MACE-MPA-0 (machine-learned potential) gives TiSiGe [Fdd2] a ΔEf of -0.46 eV/atom. GGA-PBE predicts that ordered Sn0.2Si0.8 [C2/m] has a length of lattice vector a of 6.976 angstrom, a cell length b of 4.029 angstrom and a lattice parameter c of 16.68 angstrom. DFT-LDA gives ScSrSi4(100) surface [I-4m2] (thickness t = 6.3 Å) (remark: doubtful: it includes the strain energy of another functional's geometry) a specific surface energy of 0.97 J/m². GGA-PBE gives WGeSi(110) surface [I4mm] (thickness t = 7.0 Å) a specific surface energy of 1.90 J/m².